First-principles data

formula	space group	theory	remark	bulk over shear modulus	longitudinal sound speed [km/s]	transverse sound speed [km/s]	mean sound speed [km/s]	Debye temperature [K]	minimum lattice thermal conductivity [W/(m K)]
Sr4PtZr3O12	P-1	r²SCAN	-	1.95	6.71	3.70	4.12	516	1.4
N2 O2 Pt1	R-3m	r²SCAN+rVV10	-	2.09	3.49	1.88	2.10	264	0.72
Ca2CrSbO6	P21/m	r²SCAN+U	-	1.77	7.74	4.40	4.89	644	1.8
Ba1 Ca1 Mn2 O5	P4/mmm	r²SCAN+U	-	1.57	6.86	4.03	4.46	573	1.5
ScNiCuIn	F-43m	r²SCAN	metallic, and in good metals electrons carry most of the heat	2.26	5.04	2.66	2.97	354	0.92
Ti3In5	Pmmm	r²SCAN	metallic, and in good metals electrons carry most of the heat	1.70	4.52	2.60	2.88	316	0.73
Pd1 Ti1	P4/mmm	r²SCAN	metallic, and in good metals electrons carry most of the heat	2.60	5.50	2.77	3.11	372	0.99
As1 Ca1 Ir1	Cmcm	r²SCAN	metallic, and in good metals electrons carry most of the heat	1.88	4.58	2.55	2.84	318	0.76
Ba2 Fe2 O13 Ti4	C2/m	r²SCAN+U	-	2.08	6.94	3.75	4.19	533	1.5
Pt2 Sc1 Sn2 Zr1	R3m	r²SCAN	metallic, and in good metals electrons carry most of the heat	2.52	4.53	2.31	2.59	276	0.66
SrLaFeO4	I4mm	r²SCAN+U	-	1.96	6.48	3.57	3.98	496	1.3
Ni2RuRh	I-4m2	r²SCAN	metallic, and in good metals electrons carry most of the heat	2.04	6.39	3.48	3.88	504	1.4